DFT results

* Tl₂Bi₂SnO₆ (No. 147): r²SCAN+rVV10 effective mass of electrons in the (001) plane 0.45 m_0, electron m* (∥ c) 0.68 m_0
* RbK₂MoO₄ (No. 42): r²SCAN+U me* along b 2.7 m_0, effective mass of electrons along the crystallographic a axis 3.7 m_0, electron m* (∥ c) 4.5 m_0